Simulation summary

Ba2CuS3 in Immm
functional: r2SCAN meta-GGA
E_form: -1.70 eV/atom